[HSE06] Pb2CdSe3 (space group P-3m1, trigonal), neutral Se vacancy (VSe) (next to 6 Pb), 24-atom simulation cell: average outward displacement of the defect's nearest neighbors = -0.092 Å, maximum host-atom displacement Δr_max = 0.092 Å
[r2SCAN] Sc2NbZn (space group P4/mmm, tetragonal), neutral Sc-on-Zn antisite defect (ScZn), 32-atom simulation cell: average outward displacement of the defect's nearest neighbors = 0.037 Å, maximum host-atom displacement Δr_max = 0.106 Å